Simulation summary

According to rev-vdW-DF2, the band of the bend of OH bonded to Si (mixed with the Si-O stretch of OH bonded to Si; motion of the slab's own bonds; the higher in wavenumber of 2 such; 2 modes per cell) at the reacting site before the step O-SiMe3* + ZrCl4 → O-ZrCl3* + SiMe3Cl (earlier: SiMe3(NMe2) binds at O-H and loses NMe2 as HNMe2) on OH-terminated α-cristobalite SiO2(101) with 4.9 single Si-OH groups per nm² (1.6 nm² supercell) (remark: not checked against measurements) has an infrared intensity (per cell, field normal to the surface) of 14 km/mol.